Calculated properties

α-cristobalite SiO2(101) with 4.9 single silanols per nm², Ru atom (in C5H5O3Ru; bonded to 3 C, and to 2 O of the surface) of the adsorbed product of the step O-Ru(C5H5)* + O3 → O-Ru(C5H5O3)* (earlier: RuCp2 binds at O-H and loses Cp as CpH), coverage 0.61 per nm² / r²SCAN+rVV10 (remark: the product may have lower forms) / minimum Ru–C bond length 2.07 Å / Ru-C bond length (max) 2.14 Å / minimum adsorbate–substrate bond length d(Ru–O) 2.03 Å / longest Ru–O bond length to the surface 2.38 Å / perpendicular height above the outermost heavy atom of the adsorbate-free substrate 1.0 Å